Formula	Space group	Case	Theory	Result
TiMnRh2	P4/mmm	on the lattice of ScMnRh2	r2SCAN+SOC	D(E) averaged from about 0.2 eV below to about 0.2 eV above EF 0.237 states/eV per atom; largest local magnetic moment (spin contribution) 4.020 μB; largest magnitude of the atomic orbital moment μL 0.020 μB
Cr₄Ru	I4/m	biaxial ε∥ = -1%, (100) plane	r²SCAN	D(E) averaged from about 0.2 eV below to about 0.2 eV above EF 1.072 states/eV per atom; energy difference ΔE with respect to the unstrained lattice 3.372 meV/atom; average in-plane stress (tensile positive) -4.682 GPa
CaRuAs	P4/nmm	-	rVV10+SOC	D(E) averaged from about 0.2 eV below to about 0.2 eV above EF 0.797 states/eV per atom
SrCoMgGa2	P4/mmm	-	LDA	D(E) averaged from about 0.2 eV below to about 0.2 eV above EF 0.712 states/eV per atom
MgMnRhPt	F4̄3m	-	HSE06	D(E) averaged from about 0.2 eV below to about 0.2 eV above EF 0.225 states/eV per atom; degree of spin polarisation around EF -25.23 %; Hill-averaged shear modulus GH 75.85 GPa; Hill-averaged Young's modulus 194.0 GPa; elastic stiffness constant C11 218.7 GPa; elastic stiffness constant C12 110.2 GPa
HfW3N4	C2/m	-	vdW-DF-cx	D(E) averaged from about 0.2 eV below to about 0.2 eV above EF 0.384 states/eV per atom
Sc₃HfCo₄	Pmmm	biaxial ε∥ = +1.5%, (001) plane	r²SCAN	D(E) averaged from about 0.2 eV below to about 0.2 eV above EF 0.347 states/eV per atom; degree of spin polarisation around EF 40.85 %; largest local magnetic moment (spin contribution) 1.069 μB
Ti₄CrN₄	I4/m	biaxial ε∥ = +2.4%, (001) plane	PBEsol	D(E) averaged from about 0.2 eV below to about 0.2 eV above EF 0.440 states/eV per atom; degree of spin polarisation around EF -28.52 %; largest local magnetic moment (spin contribution) 0.875 μB; energy difference ΔE with respect to the unstrained lattice 19.66 meV/atom; average in-plane stress (tensile positive) 11.96 GPa